First-principles data

Within r2SCAN, HgCdCs4Te4 (I222, #23) is found to have a Cs2CdTe2–Cs2HgTe2 mixing energy (Ibam endmembers as reference) of 0.691 meV per atom.